Q: What does r2SCAN shifted to the HSE06 gap give for RaSi6ON8 (space group Imm2)?
A: The onset of direct absorption at 1 per μm is 5.97 eV, the calculated onset above band gap is 0.29 eV, the onset of direct absorption at 10 per μm is 6.24 eV, the direct absorption at 589 nm is 0.00 per μm and the efficiency of an ideal solar cell 0.5 μm thick by direct absorption is 0.0 %.

Q: What does r2SCAN meta-GGA give for Au3IrHf2 (space group P4mm)?
A: The mean interband ε2 from 800 to 2500 nm is 15.

Q: What does r2SCAN meta-GGA give for Zn2CdCs2O4 (space group C2/m)?
A: The calculated band gap is 1.9 eV.

Task: estimate the r2SCAN meta-GGA result for NiCoVS4 (space group Imma).
Answer: mean Bader charge (Ni) 0.58 e, mean Bader charge (Co) 0.79 e, mean Bader charge (V) 1.52 e and mean Bader charge (S) -0.72 e

Task: estimate the r2SCAN+U result for FePaV2O6 (space group P1).
Answer: volume 12 Å³/atom

Task: estimate the r2SCAN meta-GGA result for Li3Al(BO3)2 (space group P-1).
Answer: bulk modulus 74 GPa

Q: What does r2SCAN meta-GGA give for the 151Eu Mössbauer spectrum of Pd3Eu (space group Pm-3m)?
A: The isomer shift against EuF3 (Eu) is -0.6 mm/s.

Q: What does r2SCAN meta-GGA give for InPd3 (space group Pmmn)?
A: The electrons per atom (filled shells, Pd 4d) is 9.4, the band centre from the Fermi level (filled shells, Pd 4d) is -2.58 eV, the electrons per atom (filled shells, In 5s) is 1.1, the band centre from the Fermi level (filled shells, In 5s) is -6.20 eV, the electrons per atom (filled shells, In 5p) is 1.9 and the band centre from the Fermi level (filled shells, In 5p) is -3.59 eV.